Compound  System  Theory  Remark  Result
CH<sub>2</sub>C(ads) → CHC(ads) + H(ads) on Ni-terminated δ-Ni<sub>2</sub>Si(100) (axes b < a < c)  -  harmonic transition-state theory on r2SCAN+rVV10//rev-vdW-DF2  the same calculation in rev-vdW-DF2 missed its lab check on barriers  log10 of the forward rate coefficient in s⁻¹ at 200 °C 2.5; log10 of the forward rate coefficient in s⁻¹ at 300 °C 4.5; log10 of the forward rate coefficient in s⁻¹ at 400 °C 5.9; log10 of the backward rate constant in site⁻¹ s⁻¹ at 300 °C and unit coverages 8.3
Al(CH<sub>3</sub>)<sub>2</sub>I* dissociation into Al(CH<sub>3</sub>)I* and CH<sub>3</sub>* on Mo(111)  -  harmonic transition-state theory on r2SCAN+rVV10//rev-vdW-DF2  the same calculation in rev-vdW-DF2 missed its lab check on barriers  log10 of the forward rate coefficient in s⁻¹ at 200 °C 7.5; log10 of the forward rate coefficient in s⁻¹ at 300 °C 8.4; log10 of the forward rate coefficient in s⁻¹ at 400 °C 9.0; log10 of the backward rate constant in site⁻¹ s⁻¹ at 300 °C and unit coverages 8.4; log10 of the reactive sticking coefficient at 300 °C 0.0
the reaction PF2O* → PFO* + F* on Rh(111)  -  harmonic transition-state theory on r2SCAN+rVV10//rev-vdW-DF2  the same calculation in rev-vdW-DF2 missed its lab check on barriers; the slab's lower magnetic state isn't used  log10 of the forward rate coefficient in s⁻¹ at 200 °C 0.3; log10 of the forward rate coefficient in s⁻¹ at 300 °C 2.4; log10 of the forward rate coefficient in s⁻¹ at 400 °C 4.0; log10 of the backward rate constant in site⁻¹ s⁻¹ at 300 °C and unit coverages 6.2
cyclo[C(CHC)CH(O)CHCCHCH]_ads → cyclo[C(CHC)CH(O)CHCCCH]_ads + H_ads at the ruthenium (10-11) surface  -  harmonic transition-state theory on rev-vdW-DF2  this method missed its lab check on barriers  log10 of the forward rate coefficient in s⁻¹ at 200 °C 7.1; log10 of the forward rate coefficient in s⁻¹ at 300 °C 8.2; log10 of the forward rate coefficient in s⁻¹ at 400 °C 9.0; log10 of the backward rate constant in site⁻¹ s⁻¹ at 300 °C and unit coverages 7.1
surface reaction SiF2I2* → SiFI2* + F* on the Si-terminated IrSi(011) surface (axes b < a < c)  -  harmonic transition-state theory on r2SCAN+rVV10//rev-vdW-DF2  the same calculation in rev-vdW-DF2 missed its lab check on barriers; only an estimate, as no saddle converged  log10 of the forward rate coefficient in s⁻¹ at 200 °C 6.5; log10 of the forward rate coefficient in s⁻¹ at 300 °C 7.7; log10 of the forward rate coefficient in s⁻¹ at 400 °C 8.4; log10 of the backward rate constant in site⁻¹ s⁻¹ at 300 °C and unit coverages -9.0; log10 of the reactive sticking coefficient at 300 °C -3.5
reaction Ir(C2H4)2(Cp)* → Ir(C2H4)(Cp)* + C2H4* on Ir(211)  -  harmonic transition-state theory on RPBE//rev-vdW-DF2  it probably has a faster way to split  log10 of the forward rate coefficient in s⁻¹ at 200 °C 13.0; log10 of the forward rate coefficient in s⁻¹ at 300 °C 13.1; log10 of the forward rate coefficient in s⁻¹ at 400 °C 13.1; log10 of the backward rate constant in site⁻¹ s⁻¹ at 300 °C and unit coverages -6.1; log10 of the reactive sticking coefficient at 300 °C 0.0
the reaction Ti(CH3)* + H* → Ti* + CH4* on Si-terminated C49-TiSi2(021) (axes a < c < b)  -  harmonic transition-state theory on r2SCAN+rVV10//rev-vdW-DF2  the same calculation in rev-vdW-DF2 missed its lab check on barriers; the saddle is only one stage's, and another may be higher; DFT didn't follow the whole path  log10 of the forward rate constant in site⁻¹ s⁻¹ at 200 °C and unit coverages 3.1; log10 of the forward rate constant in site⁻¹ s⁻¹ at 300 °C and unit coverages 5.1; log10 of the forward rate constant in site⁻¹ s⁻¹ at 400 °C and unit coverages 6.4; log10 of the backward rate constant in site⁻¹ s⁻¹ at 300 °C and unit coverages 6.1
CHOH* → CH* + OH* on Si-terminated tetragonal MoSi<sub>2</sub>(112)  -  harmonic transition-state theory on r2SCAN+rVV10//rev-vdW-DF2  the same calculation in rev-vdW-DF2 missed its lab check on barriers; the surface itself rearranges  log10 of the forward rate coefficient in s⁻¹ at 200 °C 6.6; log10 of the forward rate coefficient in s⁻¹ at 300 °C 7.7; log10 of the forward rate coefficient in s⁻¹ at 400 °C 8.4; log10 of the backward rate constant in site⁻¹ s⁻¹ at 300 °C and unit coverages -11.2
the reaction AlCl2I* → AlCl2* + I* on Al-terminated Al3Ti(110)  -  harmonic transition-state theory on RPBE//rev-vdW-DF2  -  log10 of the forward rate coefficient in s⁻¹ at 200 °C 11.9; log10 of the forward rate coefficient in s⁻¹ at 300 °C 12.0; log10 of the forward rate coefficient in s⁻¹ at 400 °C 12.1; log10 of the backward rate constant in site⁻¹ s⁻¹ at 300 °C and unit coverages 11.0; log10 of the reactive sticking coefficient at 300 °C 0.0
the reaction CH3OH* → CH3* + OH* on Si-terminated tetragonal WSi2(112)  -  harmonic transition-state theory on rev-vdW-DF2  this method missed its lab check on barriers; a structure isn't fully relaxed  log10 of the forward rate coefficient in s⁻¹ at 200 °C 5.9; log10 of the forward rate coefficient in s⁻¹ at 300 °C 7.3; log10 of the forward rate coefficient in s⁻¹ at 400 °C 8.3; log10 of the backward rate constant in site⁻¹ s⁻¹ at 300 °C and unit coverages -13.4; log10 of the reactive sticking coefficient at 300 °C -3.1
reaction Rh(Me-amd)* → Rh* + Me-amd* on Si-terminated MnP-type RhSi(011) (axes b < a < c)  Me-amd: N,N'-dimethylacetamidinate  harmonic transition-state theory on r2SCAN+rVV10//rev-vdW-DF2  the same calculation in rev-vdW-DF2 missed its lab check on barriers  log10 of the forward rate coefficient in s⁻¹ at 200 °C 4.4; log10 of the forward rate coefficient in s⁻¹ at 300 °C 5.8; log10 of the forward rate coefficient in s⁻¹ at 400 °C 6.7; log10 of the backward rate constant in site⁻¹ s⁻¹ at 300 °C and unit coverages 9.1
AlCl3F* → AlCl2F* + Cl* on the Al-terminated Al3Ta(110) surface  -  harmonic transition-state theory on rev-vdW-DF2  this method missed its lab check on barriers  log10 of the forward rate coefficient in s⁻¹ at 200 °C 12.3; log10 of the forward rate coefficient in s⁻¹ at 300 °C 12.3; log10 of the forward rate coefficient in s⁻¹ at 400 °C 12.3; log10 of the backward rate constant in site⁻¹ s⁻¹ at 300 °C and unit coverages 10.8